PBE0@PBE predicts that orthorhombic pentalithium aluminate(010) surface in Pmmn (12.8 Å thin film) has an ionization potential of 6.51 eV.
PBE+D3(BJ) gives 1T-hafnium(IV) sulfide in P-3m1 a mh* (harmonic average over directions) of 0.644 m_e.
PBE+D3(BJ) predicts that a sheet of InTaS2Se2 in Pm (2 layers) (remark: doubtful) has an ionization potential of 5.56 eV.
SevenNet-0 (machine-learned potential) predicts that monoclinic InAlO₃ in Cm has an incompressibility of 96 GPa.
PBE gives neutral copper at an interstitial site in monoclinic Ga₅AlN₆ in Cm (vs. pure elements, 36 atoms/cell) (remark: doubtful: it includes the strain energy of another functional's geometry) a formation energy of 6.65 eV.
r²SCAN gives VReSi4 in C2/m (remark: doubtful: it includes the strain energy of another functional's geometry) a formation enthalpy of -0.43 eV per atom.
PBE+D3(BJ) gives the (11-20) surface of MgCdSe2 in R3m (6.5 Å film) an ionization potential of 5.84 eV.
PBE predicts that monoclinic PtNiGeSi(010) surface in P2₁/m (7.2 Å thin film) has an average nearest-neighbor distance of 2.330 angstrom, a film thickness (nucleus to nucleus) of 5.729 angstrom and a closest atom–atom distance of 2.260 angstrom.
r2SCAN+rVV10 predicts that a two-dimensional crystal of alpha-tin(II) oxide (2 layers thick) has an electron affinity (EA) of 3.54 eV. When SnO (P4/nmm) is measured, the electron affinity is 3.8 eV (printed film about 4 nm thick, UPS).
LDA predicts that a two-dimensional crystal of 4Hc-tantalum(IV) selenide in P6₃mc (2 layers thick) has a density of states N(E) averaged over approximately EF ± 0.2 eV of 0.796 states/eV per atom.
PBE+D3(BJ) gives rhombohedral Cd₂PI in R3m a cell length a of 4.369 angstrom and a cell length c of 22.59 angstrom.
LDA gives CuPt-ordered GaP₀.₅As₀.₅(11-20) surface (3.9 Å thin film) an ionization potential of 5.60 eV.